{"compound": "amorphous InGaZnO4 of low density (5.24 g/cm³)", "system": "In atom (with a share of the trapped electrons; neighbours O at 2.12, 2.15 and 2.23 Å; nearest metal Ga at 2.72 Å; 3.9 Å from the defect) at an O vacancy holding one H (charge -1; as H on metal; the missing O was bonded to 2 In and 1 Ga; nearest metals Ga at 1.8 Å, In at 2.2 Å, In at 2.5 Å, Ga at 3.2 Å and In at 3.5 Å)", "method": "LAK ΔSCF on r2SCAN geometries", "remark": "not checked against measurements; a learned potential made the glass; metals trap two of the electrons, and in HSE06 such forms are almost never as stable as charge +1; includes a lasting rearrangement of the glass; without the cell's charged background, about 0.2 eV higher per unit of positive charge", "XPS chemical shift ΔEb of the In 3d level relative to its mean in the defect-free film [eV]": -0.31}